## In3Ga2As2Sb3 (#160)
DFT-PBEsol results
bulk modulus B0: 50 GPa

## ordered W0.5Mo0.5Rh3 (#187)
DFT-PBEsol results
bulk modulus B0: 314 GPa

## GaAl2SbP2 (#8)
DFT-PBEsol results
bulk modulus B0: 73 GPa

## Ca2Mg4Te5S (#12)
DFT-PBEsol results
bulk modulus B0: 49 GPa

## Sc2AsPO6 (R3m)
SevenNet-0 (machine-learned potential) results
bulk modulus B0: 67 GPa

## NbMoCN (#187)
PET-OMat-S (machine-learned potential) results
bulk modulus B0: 305 GPa

## VMo (#227)
DFT-PBEsol results
bulk modulus B0: 241 GPa

## Ti3Pt2PdGa2Al (#38)
SevenNet-l3i5 (machine-learned potential) results
bulk modulus B0: 125 GPa